When ZnCdSi₂P₄ (I-4) (temperature: 300, mass of: Zn, mass: 9.0) is calculated with Boltzmann equation in PET-MAD, on a structure that the potential relaxed and DFT didn't, with Zn's mass set to 9, the wave-like tunneling fraction of κL at room temperature from the Boltzmann transport equation with a machine learning potential and one element's atomic mass altered is 0.57 %, the MLP-BTE ratio of four-phonon to total scattering for heat-conducting modes at room temperature, with the mass of one atomic species altered is 7.4 %, the Λ50 at room temperature (phonon BTE, MLIP, mass of one element changed) is 206.9 nm, the κL along a at room temperature (MLIP + BTE, one element's mass changed) is 16.54 W m⁻¹ K⁻¹, the BTE-calculated LTC along the b axis at room temperature using a machine-learned force field with one element assigned a different mass is 16.54 W m⁻¹ K⁻¹ and the c-axis κL at room temperature (MLIP, phonon BTE, one element's mass modified) is 15.22 W m⁻¹ K⁻¹.
When Al₂In₂ZnHg₃Cs₄Te₁₂ (C2/c) is calculated with Boltzmann equation in r²SCAN, the off-diagonal share of κ_lat at room temperature with the r2SCAN meta-GGA is 46 %, the ratio of maximum to minimum directional lattice thermal conductivity at room temperature from the Boltzmann transport equation with the r2SCAN functional is 1.78, the lowest directional κL at room temperature (r2SCAN, phonon BTE) is 0.16 W m⁻¹ K⁻¹ and the r2SCAN average phonon linewidth-to-frequency ratio at room temperature is 5.6 %.
We ran r2SCAN meta-GGA on ZnAu₄Cu₈Sr (I4/mcm) and found that its crystal density is 11.03 g/cm³, its decomposition energy ΔEd (compound minus competing phases) is 57 meV atom⁻¹, its cohesive energy is 3.61 eV per atom and its DOS at the Fermi level is 0.26 per eV per atom.
We ran r²SCAN+rVV10 on CdTl₂SiS₄ (I-42m) and found that its bulk elastic modulus is 37 GPa.
We ran r²SCAN+rVV10 on Bi₂OF₄ (P-1) and found that its computed Eg^dir is 4.57 eV.
When CuSeS (P2₁3) is calculated with r2SCAN meta-GGA, the V/N is 17.7 Å³ per atom.
When TlHoSe2 (R-3m) is calculated with PBEsol, with the gap widened to HSE06's (remark: 4f levels left out), the high-frequency dielectric constant with the band gap corrected to the HSE06 value is 7.6 and the total (electronic + ionic) dielectric constant with the gap shifted to that of HSE06 is 25.4.
When Mg16Ni21O40 (C2/m) is calculated with r²SCAN+U, the largest atomic magnetic moment is 1.69 μB, the magnetisation μ0M is 0.13 T and the energy by which FM order is favored over the best competing order is -69 meV per magnetic atom.
We ran r²SCAN+D4 on the (2-10) surface of C2H6B2F2 (P-1) and found that its E_surf is 0.09 J/m^2.
When Mg3BiSb5 (I212121) (temperature: 900, bands: hse06) is calculated with Boltzmann transport at a constant relaxation time (r²SCAN's bands fitted to HSE06's, with spin-orbit coupling), the thermopower of the undoped material at 900 K is -313 μV/K.
We ran r2SCAN meta-GGA on Na₈SrCaC₆N₁₂ (Pm-3m) and found that its net magnetic moment μ is 0.00 μ_B/atom.
When Pb₃TlCa₄ (P4/mmm) is calculated with r²SCAN, for the best-conducting or the mean polarisation (remark: above a zero of ε1 at 2.85 eV that is too damped to count), the first plasmon energy Ep (best-conducting or mean polarisation) is 11.72 eV.
When Fe3Zn (Pm-3m) is calculated with revTPSS, the largest atomic magnetic moment is 2.46 μB, the magnetisation μ0M is 1.82 T, the absolute spin polarisation at the Fermi level is 3 % and the energy by which FM order is favored over the best competing order is 80 meV per magnetic atom.
When Sn₂Li₂Te₃ (R-3m) is calculated with r2SCAN meta-GGA, the clamped-ion dielectric permittivity ε(∞) is 15.34.
We ran r2SCAN meta-GGA on Ba₃Nb₃O₁₂B₂ (P-62m) and found that its shear modulus is 45 GPa and its elastic modulus (E) is 121 GPa.
When the (010) surface of RbMnZrF7 (Cmcm) (another cut) is calculated with r²SCAN+U+rVV10, the E_surf is 0.58 J/m^2.
We ran r2SCAN meta-GGA on ZnO (P42/mnm) (temperature: 300) and found that its max. principal κL (300 K, BTE, r2SCAN) is 28.84 W m⁻¹ K⁻¹, its isotropic average of the lattice thermal conductivity tensor at room temperature without isotopic disorder (phonon Boltzmann equation, r2SCAN meta-GGA) is 27.53 W m⁻¹ K⁻¹, its four-phonon scattering fraction for heat-carrying modes at room temperature from the Boltzmann transport equation with r2SCAN is 12.5 %, its MFP below which phonons contribute 50% of κ_lat at room temperature (r²SCAN, BTE) is 88.8 nm, its r2SCAN phonon thermal conductivity in the a direction at room temperature from Boltzmann transport theory is 24.26 W m⁻¹ K⁻¹ and its lattice contribution to the thermal conductivity along b at room temperature (Boltzmann transport, r2SCAN meta-GGA) is 24.26 W m⁻¹ K⁻¹. When ZnO (wurtzite, P63mc) is measured, the thermal conductivity is 60 W/(m K) (in the basal plane).
When ZrBa₄O₆ (R-3c) is calculated with r²SCAN with independent particles and HSE06's gap, at long wavelengths, the static birefringence Δn (IPA) is 0.033 and the index of refraction n(λ → ∞) at the independent-particle level is 1.97.
When Sc₃Y₂O₇ (C2/m) is calculated with r²SCAN, for the best-conducting or the mean polarisation, the photon energy at which the imaginary part of the interband dielectric function reaches 1 (highest-conductivity polarization or polarization average) is 5.66 eV and the first plasmon energy Ep (best-conducting or mean polarisation) is 1.78 eV.
We ran r²SCAN+rVV10 on K₂CsP (P6₃mc) and found that its E_f is -0.34 eV per atom.
When Nb₂LaO₆ (Pnma) is calculated with r2SCAN meta-GGA, the E_f is -3.21 eV per atom.
We ran r2SCAN meta-GGA on LiNaKAs (P6₃mc) and found that its bulk elastic modulus is 17 GPa.
When Cs₅SiBiAs₂(101) surface (Pnma) is calculated with r2SCAN meta-GGA, the E_surf is 0.20 J/m^2.
We ran r2SCAN meta-GGA on Ge₂Se (Cmmm) (temperature: 300) (remark: without scattering by electrons) and found that its max. principal κL (300 K, BTE, r2SCAN) is 13.46 W m⁻¹ K⁻¹, its isotropic average of the lattice thermal conductivity tensor at room temperature without isotopic disorder (phonon Boltzmann equation, r2SCAN meta-GGA) is 8.35 W m⁻¹ K⁻¹, its r2SCAN phonon thermal conductivity in the a direction at room temperature from Boltzmann transport theory is 4.23 W m⁻¹ K⁻¹, its lattice contribution to the thermal conductivity along b at room temperature (Boltzmann transport, r2SCAN meta-GGA) is 13.46 W m⁻¹ K⁻¹ and its c-axis lattice thermal conductivity at room temperature from the Boltzmann transport equation with r2SCAN is 5.79 W m⁻¹ K⁻¹.